Computed values

## Ta$_{5}$Ru$_{3}$ in P4/mmm, no. 123
MACE-MPA-0 (machine-learned potential) results
remark: doubtful: the cell is unstable against strain in DFT
G$_{VRH}$: 63.84 GPa
Hill Young's modulus E$_{H}$: 177.0 GPa
elastic stiffness constant C$_{11}$: 319.6 GPa
elastic stiffness constant C$_{12}$: 230.1 GPa
elastic stiffness constant C$_{13}$: 223.1 GPa
elastic stiffness constant C$_{33}$: 345.4 GPa

## Ba$_{7}$Sb$_{4}$O in C2/m, no. 12
HSE06 results
volume: 42.9 Å3/atom

## Hf2TiTaS2Te5Se in Pm
rVV10 results
volume: 27.3 Å3/atom

## Sc$_{2}$Au$_{4}$ZnGa in R$\bar{3}$m, no. 166, (11$\bar{2}$0) facet, film thickness 11.5 Å
HSE06 results
electron work function: 4.23 eV